DFT results

According to r2SCAN meta-GGA, SrGa<sub>6</sub> (space group P4/mmm, tetragonal) has a density of states within about 0.4 eV of the Fermi energy of 0.273 states/eV per atom. At the mBEEF level, a neutral Zn vacancy in MgSc2Zn (space group P4mm) (32-atom cell) shows a density of states within about 0.4 eV of the Fermi energy of 0.976 states/eV per atom.